DFT results

RhCd2 (P4/mmm) / r²SCAN / energy of formation -0.2 eV/atom
TiPd3Cd2H (P4/mmm) / GGA-PBEsol / energy of formation -0.5 eV/atom
beta-NbH / r²SCAN / energy of formation -0.3 eV/atom
B1 Pd1 Pt2 (Cmcm), non-spin-polarized / r²SCAN / energy of formation -0.2 eV/atom